Simulation summary

formula	symmetry	system	functional	remark	conduction band minimum below the vacuum level [eV]
BaSrBiAt(11-20)	R3m	10.0 Å thin film	DFT (r2SCAN)	-	2.5
In3GaN2As2(010)	Cm	3.8 Å thin film	EV93	-	3.2
Pb5SSe2Te2(100)	Immm	8.8 Å thin film	hybrid DFT (HSE06)	-	3.6
cesium metavanadate(010)	Pbcm	6.1 Å thin film	DFT-PBEsol	-	2.9
Pb4STe3(100)	C2/m	21.8 Å thin film	WC	-	4.4
LaCuS2 (lanthanum copper sulfide)	P3m1	(11-20) face, 8.1 Å thin film	hybrid DFT (HSE06)	-	2.0
Sr2Zn3As2O2(100)	I4/mmm	8.1 Å thin film	DFT-PBEsol	-	3.4
Cd3HgS3Se(010)	Cm	4.2 Å thin film	HSEsol	-	3.6
K2MnCl4Br2	I4/mmm	(101) surface, 17.0 Å film	r2SCAN+rVV10	-	5.7
TaGaOCl4	-	bromine on the chlorine site in a sheet, substituted fraction x = 1/16	DFT (r2SCAN)	-	5.0
MgPb3S4	R-3m	(10-10) surface, 3.5 Å film	hybrid DFT (HSE06)	-	3.8
Mg2MnCl6 (magnesium manganese chloride)	-	two-dimensional crystal	DFT (r2SCAN)	-	3.8
Pt2SSe3	-	sheet	hybrid DFT (HSE06)	-	4.2
Cu2HfS3 (copper hafnium sulfide)	P21/m	(100) face, 12.1 Å thin film	SOGGA	-	4.3
Ba2MgSO6(110)	Fm-3m	5.5 Å thin film	optB88-vdW	-	3.0
gallium telluride	R-3m	two-dimensional crystal, 2 monolayers	HISS	doubtful: this k-mesh is coarse for a metal	3.8
rubidium hexafluorohafnate(11-20)	P-3m1	6.1 Å thin film	hybrid DFT (HSE06)	-	1.5
antimony sulfide	-	neutral sulfur vacancy (site 2 of 3) in a sheet, calculated in a cell of 30 atoms	sX-LDA	-	4.1
Pd2GeO6	-	arsenic on the oxygen site (next to 2 Ge and 1 Pd) in a sheet, substituted fraction x = 1/30	HISS	doubtful	6.0
Pb2Cd2S3Te	Cm	(010) surface, 10.2 Å film	DFT (r2SCAN)	-	3.7
MgH2OCl2(001)	Pnma	5.6 Å thin film	DFT-PBEsol	-	1.8
Rb2TiCl4Br2(100)	I4/mmm	7.1 Å thin film	DFT (r2SCAN)	-	4.8
Ca2RuH6 (calcium ruthenium hydride)	Fm-3m	(111) face, 8.2 Å thin film	r2SCAN+D3(BJ)-ATM	-	1.1
Re2S3Se	P-1	two-dimensional crystal, thickness 1 layer	HSE06+D3(BJ)	-	4.3
Ca2CdBi2	Cmc21	(010) surface, 17.5 Å film	hybrid DFT (HSE06)	-	2.7
CaThI6 (calcium thorium iodide)	C2/m	two-dimensional crystal, 2 monolayers	DFT (r2SCAN)	-	3.5
CaCuAs (calcium copper arsenide)	P-62m	(10-10) face, 11.7 Å thin film	r2SCAN+D4	-	2.3
GaMoO4F(001)	P4/nmm	8.0 Å thin film	DFT-PBEsol	-	5.0
AgZnAsO4	I-4	(100) surface, 5.0 Å film	DFT (r2SCAN)	-	3.9
chromium sulfide chloride	P3m1	two-dimensional crystal, thickness 1 layer	r2SCAN+rVV10	doubtful	4.9
bismuth(III) selenide(0001)	R-3c	13.0 Å thin film	DFT (r2SCAN)	-	3.8
LiH2N	-	neutral hydrogen vacancy in a sheet, calculated in a cell of 48 atoms	HSEsol	-	2.8